DFT results

| Crystal | Space group | System | Method | Remark | Formation energy [eV/atom] |
|---|---|---|---|---|---|
| InSiTe3 | C2/m | sheet, 1 layer | rVV10 | - | -0.08 |
| BaGa3Al | I4mm | - | hybrid DFT (HSE06) | doubtful: it includes the strain energy of another functional's geometry | -0.44 |
| MgSc2N | P63/mmc | - | DFT (r2SCAN) | - | -1.08 |
| AlInGa2P3Sb | Pm | - | PET-OMat-S (machine-learned potential) | - | -0.31 |
| Ta2Nb5N7 | P-6m2 | - | hybrid DFT (HSE06) | - | -1.29 |
| SrZrSe3 | Pnma | - | DFT-PBEsol | - | -1.63 |
| Co4GaSe8 | F-43m | - | BLYP | doubtful: it includes the strain energy of another functional's geometry | -0.28 |
| TiSiO4 | P63mc | - | LAK | doubtful: it includes the strain energy of another functional's geometry | -3.14 |